First-principles data

Crystal  Case  Theory  Remark  ETS relative to neutral site + H2O(g) [eV]
near-interface O vacancy in SiO2/Ge(001)  0.5 Å into the amorphous SiO2 from interface 1, total charge 0, reaction: Si-Ge + H2O → Si-OH + H-Ge  r2SCAN  one path at one site in one model; may include a change elsewhere in the stack; more than one step, with one saddle converged; not checked against measurements  0.62